First-principles data

According to DFT (LDA), wurtzite Al₀.₇₅Sc₀.₂₅N with silicon substituted on 6.25% of cation sites and a compensating cation-vacancy concentration of 2.08% of cation sites ((0001) thin film, in-plane biaxial strain +3%, one Al₃₂Sc₁₂Si₃N₄₈ quasirandom supercell, homogeneous ferroelectric switching along the path through the planar h-BN-like configuration) (remark: not checked against measurements) has a ferroelectric switching energy barrier of 79.4 meV per formula unit, an energy of the switched state referenced to the as-built state, dopants staying on the same sites of 1.2 meV per formula unit and a spontaneous polarisation along c, taken as half the switched charge of 94.3 μC/cm².

At the HSE06 on r2SCAN+rVV10 geometries level, the polar Pca2₁ phase of Hf₀.₅Zr₀.₅O₂ with 12.5 cat.% Ti (uniform switching with polar-spacer interchange, (111) film, ε_biax = 0%, one quasirandom Hf₁₄Zr₁₄Ti₄O₆₄ cell) (remark: not checked against measurements; may be too low, as this method's own top may lie elsewhere; another path to the same state is lower) shows a ferroelectric switching energy barrier of 21.6 meV per formula unit.

According to HSE06 on r2SCAN+rVV10 geometries, wurtzite-type AlN with magnesium substituted on 8.33% and silicon on 8.33% of the cation sites ((0001) film biaxially strained by +2%, one Al₄₀Mg₄Si₄N₄₈ SQS, P reversal in 48 f.u., lowest path found, path unconstrained) (remark: not checked against measurements) has a ferroelectric switching energy barrier of 73.6 meV per formula unit.

At the DFT (r2SCAN) level, wurtzite Zn₀.₆₇Mg₀.₃₃O with 4.17% of the anions replaced by Se (unstressed, one Zn₃₂Mg₁₆O₄₆Se₂ SQS, +P to −P along the lowest unconstrained path located, 48 f.u. switched) (remark: not checked against measurements) shows a ferroelectric switching energy barrier of 53.2 meV per formula unit.

At the r2SCAN+rVV10 level, polar Pca2₁ HfO₂ with cation-site fractions of 6.25% Sc and 3.12% W (stress-free, single Hf₂₉Sc₂WO₆₄ special quasirandom structure, collective polarization reversal through the Pbcm intermediate with oxygen crossing the cation planes) (remark: not checked against measurements) shows a ferroelectric switching energy barrier of 164.5 meV per formula unit, an energy of the switched state referenced to the as-built state, dopants staying on the same sites of 1.4 meV per formula unit and a spontaneous polarisation along c, taken as half the switched charge of 68.5 μC/cm².

At the DFT (PBEsol) level, wurtzite AlN with In on 12.5% of the cation sites and La on 12.5% of the cation sites (stress-free, one quasi-random Al36In6La6N48 cell, lowest unconstrained path found for polarization reversal in 48 formula units) (remark: not checked against measurements) shows a ferroelectric switching energy barrier of 50.2 meV per formula unit.

According to DFT (PBEsol), polar orthorhombic (Pca21) HfO₂ with Be on 3.12% of the cation sites and compensating vacancies on 1.56% of the O sites (uniform switching through the tetragonal structure, (001) film, ε_biax = 0%, one quasirandom Hf₃₁BeO₆₃ cell) (remark: not checked against measurements; the tetragonal structure is distorted) has a ferroelectric switching energy barrier of 47.8 meV per formula unit, an energy of the switched state referenced to the as-built state, dopants staying on the same sites of 4.1 meV per formula unit and a spontaneous polarisation along c, taken as half the switched charge of 50.5 μC/cm².

According to DFT (LDA), polar orthorhombic (Pca21) ZrO2 with Ba on 3.12% of the cation sites and Mo on 3.12% of the cation sites (stress-free, one quasi-random Zr30BaMoO64 cell, uniform polarization reversal with the polar and spacer layers swapping roles) (remark: not checked against measurements) has a ferroelectric switching energy barrier of 29.1 meV per formula unit, an energy of the switched state referenced to the as-built state, dopants staying on the same sites of -0.2 meV per formula unit and a spontaneous polarisation along c, taken as half the switched charge of 55.6 μC/cm².